Calculated properties

Calculations on Cu substituting for Mg in Mg3Pd2AuGa3 [P-62m] (1 in 9) with DFT (PBEsol) yield a density of states within about 0.4 eV of the Fermi energy of 0.329 states/eV per atom.
With r2SCAN+D3(BJ)-ATM, we obtain for a neutral Rh vacancy in Ca2Rh3As [R-3m] (24-atom cell) a density of states within about 0.4 eV of the Fermi energy of 0.467 states/eV per atom.
With DFT (PBEsol), we obtain for a neutral boron-site vacancy in ytterbium platinum boride YbPt₂B [P6₂22] (36-site supercell) (remark: doubtful: the average over energy may be far from the value at the Fermi level itself, and can even change the other way) a density of states within about 0.4 eV of the Fermi energy of 4.139 states/eV per atom.
Calculations on the Sc-Ta-Ag-Zn compound Sc₇TaAg₄Zn₄ [I4/mmm] (dopants close together) with r2SCAN meta-GGA yield a density of states within about 0.4 eV of the Fermi energy of 0.790 states/eV per atom and a defect pairing energy (negative when pairing is favourable) of -0.416 eV.
Calculations on Fe substituting for V in VCo3 [Pm-3m] (1 in 8) with BLYP yield a density of states within about 0.4 eV of the Fermi energy of 1.182 states/eV per atom, a spin polarization P close to the Fermi level of 5.55 %, a total magnetic moment per cell of 4.692 μ_B and a largest local spin magnetic moment μ_spin of 2.595 μ_B.
Calculations on the cobalt silicide Co₃Si [P6₃/mmc] with r2SCAN+SOC yield a density of states within about 0.4 eV of the Fermi energy of 1.064 states/eV per atom.
Calculations on Zn substituting for Fe (site 3 of 3) in MnFe3B4 [Pmm2] (1 in 12) with HSE06 hybrid DFT yield a density of states within about 0.4 eV of the Fermi energy of 0.232 states/eV per atom, a spin polarization P close to the Fermi level of -29.70 %, a total magnetic moment per cell of 33.55 μ_B and a largest local spin magnetic moment μ_spin of 2.772 μ_B.
Calculations on the tantalum niobium vanadium carbide TaNb₃V₂C₃ [P3m1] with DFT (PBEsol) yield a density of states within about 0.4 eV of the Fermi energy of 0.554 states/eV per atom.
Calculations on the strontium iridium zinc oxide SrIrZnO₅ [C2/c] with r2SCAN+D3(BJ) yield a density of states within about 0.4 eV of the Fermi energy of 0.219 states/eV per atom, a spin polarization P close to the Fermi level of 29.40 % and a largest local spin magnetic moment μ_spin of 1.265 μ_B.
Calculations on ordered Si₀.₅Ge₀.₁₂₅Sn₀.₃₇₅ [Cmm2] with mBEEF yield a density of states within about 0.4 eV of the Fermi energy of 0.034 states/eV per atom.
Calculations on a neutral gold-on-yttrium antisite in yttrium gold aluminum silicide Y₃AuAl₃Si₂ [P31m] (54-site supercell) with TM yield a density of states within about 0.4 eV of the Fermi energy of 0.446 states/eV per atom.
With optB88-vdW, we obtain for neutral boron in an interstitial position in barium magnesium palladium antimonide Ba₂MgPd₄Sb₃ [P4̄m2] (30-site supercell) a density of states within about 0.4 eV of the Fermi energy of 0.418 states/eV per atom.
Calculations on a neutral Te vacancy in La4As2TeS [Imma] (32-atom cell) with DFT-LDA yield a density of states within about 0.4 eV of the Fermi energy of 0.435 states/eV per atom.
Calculations on the scandium titanium tin nitride ScTiSnN [P6₃mc] with r2SCAN meta-GGA yield a density of states within about 0.4 eV of the Fermi energy of 0.487 states/eV per atom.
Calculations on Ca2PdAu [Cmmm] with DFT (PBEsol) yield a density of states within about 0.4 eV of the Fermi energy of 0.452 states/eV per atom, an isotropic shear modulus μ (Hill approximation) of 26.33 GPa, a Hill-averaged Young's modulus of 68.77 GPa, a Voigt-Reuss-Hill Poisson ratio ν_VRH of 0.306, a polycrystalline longitudinal sound velocity of 3.594 km s⁻¹ and a transverse sound velocity v_t of the polycrystalline aggregate of 1.900 km s⁻¹.
Calculations on the manganese gallium germanide Mn₈GaGe₃ [Amm2] with HISS yield a density of states within about 0.4 eV of the Fermi energy of 0.272 states/eV per atom, a spin polarization P close to the Fermi level of -5.11 % and a largest local spin magnetic moment μ_spin of 4.377 μ_B.
Calculations on Zr₆N₂O [Pnnm] with vdW-DF2 yield a density of states within about 0.4 eV of the Fermi energy of 0.721 states/eV per atom.
Calculations on Ag substituting for Mn (next to 6 Al and 6 Mn) in γ2-Mn5Al8 [R3m] (1 in 10) with optB88-vdW yield a density of states within about 0.4 eV of the Fermi energy of 0.722 states/eV per atom, a spin polarization P close to the Fermi level of -14.89 % and a largest local spin magnetic moment μ_spin of 2.717 μ_B.
Calculations on a neutral Ca vacancy (next to 3 Ca, 1 La and 12 Zn) in Ca3LaZn8 [P3] (36-atom cell) with HSE06 hybrid DFT yield a density of states within about 0.4 eV of the Fermi energy of 0.390 states/eV per atom.
Calculations on the neutral selenium self-interstitial in Mo₃ReS₆Se₂ [Pmm2] (24-site supercell) with SOGGA (remark: doubtful: the cells may differ in a second way, such as a distortion that only some of them made, so their differences needn't come from the stated change) yield a density of states within about 0.4 eV of the Fermi energy of 0.203 states/eV per atom.
With r2SCAN+rVV10, we obtain for a cobalt-on-platinum substitution in La-Pt-Au-Zn compound La₂PtAuZn₄ [Amm2] (site fraction 1/4) a density of states within about 0.4 eV of the Fermi energy of 0.516 states/eV per atom.
With vdW-DF2, we obtain for a neutral manganese-on-nickel antisite (next to 4 Fe and 8 Ni) in Mn-Fe-Pt-Ni compound MnFe₂PtNi₁₂ [I4/mmm] (32-site supercell) a density of states within about 0.4 eV of the Fermi energy of 1.138 states/eV per atom, a spin polarization P close to the Fermi level of -25.07 %, a total magnetic moment per cell of 33.89 μ_B and a largest local spin magnetic moment μ_spin of 3.356 μ_B.
With DFT (PBEsol), we obtain for the Ru-Sn-Pb compound RuSn₃Pb₅ [Amm2] a density of states within about 0.4 eV of the Fermi energy of 0.578 states/eV per atom, an isotropic shear modulus μ (Hill approximation) of 13.10 GPa, a Hill-averaged Young's modulus of 36.31 GPa, a highest phonon frequency at q = 0 for the cell used in the calculation of 171.2 1/cm, a Voigt-Reuss-Hill Poisson ratio ν_VRH of 0.386 and a polycrystalline longitudinal sound velocity of 2.612 km s⁻¹.
Calculations on the zinc vanadium aluminum oxide ZnVAlO₄ [Imma] with DFT-LDA yield a density of states within about 0.4 eV of the Fermi energy of 0.374 states/eV per atom, a spin polarization P close to the Fermi level of 98.88 % and a largest local spin magnetic moment μ_spin of 1.781 μ_B.